DFT results

## Kr (space group No. 194), uniaxially strained by +1% along [1-100]
DFT (r2SCAN) results
remark: doubtful
hole effective mass mh* harmonically averaged over directions: 3.208 m_0

## Be2Zn2STe3 (space group No. 25)
PBEsol+U results
hole effective mass mh* harmonically averaged over directions: 0.298 m_0
median optical transition energy: 5.067 eV

## GeS2 (space group No. 137)
DFT-LDA results
hole effective mass mh* harmonically averaged over directions: 1.043 m_0

## AgPbSeF (space group No. 129)
DFT (PBEsol) results
hole effective mass mh* harmonically averaged over directions: 0.510 m_0
GH: 24.61 GPa
E_VRH: 65.75 GPa
elastic stiffness constant C11: 105.8 GPa
elastic stiffness constant C12: 56.18 GPa

## Mg3ZnGa2P2N8 (space group No. 1)
DFT (r2SCAN) results
hole effective mass mh* harmonically averaged over directions: 1.336 m_0

## Rb2SiH6 (space group No. 225)
TASK results
hole effective mass mh* harmonically averaged over directions: 1.942 m_0

## ScYAl2O6 (space group No. 164)
DFT-LDA results
hole effective mass mh* harmonically averaged over directions: 1.108 m_0

## monoclinic benzene (C6H6), under 3 GPa pressure
rVV10 results
remark: doubtful
hole effective mass mh* harmonically averaged over directions: 1.913 m_0

## CH4N2Se (space group No. 26), strained +1.8% in shear between [100] and [001]
EV93 results
hole effective mass mh* harmonically averaged over directions: 1.337 m_0

## CH7F5N6O2S (space group No. 2), under 3 GPa pressure
rVV10 results
remark: doubtful
hole effective mass mh* harmonically averaged over directions: 8.177 m_0

## Mg2SiO4 (space group P-3m1), -1.6% biaxial strain in the (0001) plane
DFT (PBEsol) results
hole effective mass mh* harmonically averaged over directions: 3.329 m_0
E_strain: 4.464 meV atom⁻¹
avg. in-plane stress (+ = tension): -4.033 GPa

## MgZn5SiO8 (space group No. 71)
r2SCAN+D3(BJ) results
hole effective mass mh* harmonically averaged over directions: 0.881 m_0

## C8H6S2 (space group No. 14), uniaxially strained by +0.75% along [001]
HLE17 results
hole effective mass mh* harmonically averaged over directions: 7.107 m_0

## NaCaLuH6 (space group No. 174), under biaxial strain of +1.6% in the (11-20) plane, other dimensions fixed
DFT (r2SCAN) results
remark: doubtful
hole effective mass mh* harmonically averaged over directions: 1.376 m_0

## Pb4ZnS5 (space group No. 79)
hybrid DFT (HSE06) results
remark: doubtful
hole effective mass mh* harmonically averaged over directions: 0.438 m_0

## C9H5N (space group No. 2), (010) in-plane biaxial strain of -1.5%
r2SCAN+rVV10 results
remark: doubtful
hole effective mass mh* harmonically averaged over directions: 3.211 m_0